Simulation summary

InGaZnO<sub>4</sub> in the amorphous phase, O atom (bonded to 1 Ga and 3 Zn; 3.40 Å from the defect) at an O vacancy (charge 0; the missing O was bonded to 3 In and 1 Zn; nearest metals In at 1.5 Å, In at 2.0 Å, In at 2.4 Å, Zn at 2.5 Å and Zn at 3.1 Å); LAK on r2SCAN geometries (remark: such values missed their lab check; a learned potential made the glass); C_Q (e²qQ/h) of ¹⁷O -1.98 MHz